Computed values

Q: What does r2SCAN give for CsScTe<sub>2</sub> (Ama2) (remark: without LO-TO splitting)?
A: The highest phonon wavenumber at q = 0 (without LO–TO splitting) is 317 cm⁻¹.

Q: What does PBEsol give for SrTa2S5O (Cm)?
A: The mean atomic volume is 21.6 Å³/atom.

Q: What does LDA give for AuBiCaSr (F-43m) (remark: doubtful: the gap is so narrow that the bands may be inverted)?
A: The electron effective mass is 0.10 m_0.

Task: estimate the r2SCAN result for Cs<sub>4</sub>IP (R-3m).
Answer: mean atomic volume 57.0 Å³/atom

Task: estimate the HSE06 result for Ga<sub>2</sub>PdPtTi<sub>2</sub> (P-6m2) (at 12 GPa).
Answer: lowest ω<sub>opt</sub>(Γ) (< 0 if imaginary) 60.34 cm⁻¹

Q: What does PBEsol give for CuSnO3 (Pnma)?
A: The E<sub>f</sub> is -1.09 eV per atom.

Task: estimate the PET-OMat-S (machine-learned potential) result for hexagonal Ti4MgC2P (P-6m2).
Answer: bulk modulus B<sub>0</sub> 111 GPa

Task: estimate the HSEsol+SOC result for As<sub>2</sub>Ga<sub>4</sub>NSb (I-4).
Answer: mean atomic volume 20.1 Å³/atom

Q: What does PBEsol give for Ga<sub>6</sub>InP<sub>7</sub> (Imm2) (+2.4% biaxial strain in the (001) plane)?
A: The mean atomic volume is 21.3 Å³/atom.

Task: estimate the r2SCAN+D3(BJ) result for Au2In2Se3S (Pm) (remark: without LO-TO splitting).
Answer: highest phonon wavenumber at q = 0 (without LO–TO splitting) 339 cm⁻¹

Q: What does SG4 give for SSc<sub>2</sub> (P4/nmm)?
A: The mean atomic volume is 20.1 Å³/atom.

Q: What does HSE06 give for rock-salt HfC (Fm-3m) (+3% biaxial strain in the (111) plane)?
A: The average DOS within approximately ±0.2 eV of the Fermi level is 0.106 states/eV per atom, the E(ε) − E(0) is 37.65 meV per atom and the mean in-plane normal stress in the tension-positive convention is 15.46 GPa.

Q: What does PET-OMat-S (machine-learned potential) give for AgGa<sub>2</sub>NaTe<sub>4</sub> (I-4) (-2.25% biaxial strain in the (001) plane)?
A: The lowest ω<sub>opt</sub>(Γ) (< 0 if imaginary) is 24.12 cm⁻¹.

Task: estimate the HSE06 result for Al<sub>3</sub>Ga<sub>2</sub>P<sub>5</sub> (I-4m2).
Answer: calculated band gap 2.30 eV

Q: What does PET-MAD-S 1.6 (machine-learned potential) give for Ag<sub>2</sub>BiCl<sub>6</sub>K (R-3)?
A: The E<sub>f</sub> is -1.19 eV per atom.

Q: What does SCAN give for AuPdSn<sub>4</sub> (P4/mmm)?
A: The E<sub>f</sub> is -0.27 eV per atom.

Q: What does r2SCAN give for C<sub>2</sub>TaW (P-3m1) (on the lattice of TiTaC2)?
A: The average nearest-neighbor distance is 2.192 Å and the average distance from the W site to its 6 nearest neighbors is 2.184 Å.

Q: What does PET-MAD-S 1.6 (machine-learned potential) give for GeSi<sub>6</sub>Sn (P3m1)?
A: The mean atomic volume is 22.1 Å³/atom.

Q: What does HSE06 give for CsMnNaTe<sub>2</sub> (I-4m2)?
A: The frequency of the highest optical mode at Γ in the computed cell is 236.1 cm⁻¹ and the largest on-site spin moment is 4.737 μ_B.

Q: What does r2SCAN+SOC give for BaBiCaF (P4/nmm)?
A: The orientationally averaged effective hole mass (harmonic average) is 0.647 m_0.

Q: What does HSE06 give for Ti2AgAl3 (Cmmm) (+1.5% biaxial strain in the (010) plane, other dimensions held) (remark: without LO-TO splitting)?
A: The highest phonon wavenumber at q = 0 (without LO–TO splitting) is 319 cm⁻¹.

Q: What does AFQMC give for CaPbSe<sub>2</sub> (P4/mmm)?
A: The cohesive energy E<sub>c</sub> is 4.051 eV per atom.

Task: estimate the PBEsol result for Cu<sub>2</sub>LiY<sub>3</sub> (P4/mmm).
Answer: mean atomic volume 21.6 Å³/atom

Task: estimate the PBEsol result for LaNiP (I4<sub>1</sub>md).
Answer: E<sub>f</sub> -1.21 eV per atom